suspended 4-cation-layer-thick TiO2 membrane cut parallel to the (101) plane of anatase (I41/amd), bare slab subjected to a biaxial strain of -2%
functional: PBEsol on r²SCAN+rVV10 geometries
remark: not checked against measurements; these methods wrongly put other TiO2 phases below rutile
energy relative to the bulk rutile (P42/mnm) phase without strain: 125.2 meV per cation
energy of the equally strained crystal that it was cut from relative to the bulk rutile (P42/mnm) phase without strain: -39.9 meV per cation